First-principles data

Within r2SCAN with spin–orbit coupling, hexagonal Hf2N2Se [P6_3/mmc] is found to have a spin splitting ΔEVB of 0.00 meV, a spin-splitting coefficient αVB of 0.00 eV Å, a CB spin splitting of 0.00 meV and a conduction band spin splitting parameter αc of 0.00 eV Å.
Within r2SCAN with spin–orbit coupling, tetragonal NaLi2CuBr4 [I-42m] is found to have a spin splitting ΔEVB of 0.00 meV and a CB spin splitting of 0.00 meV.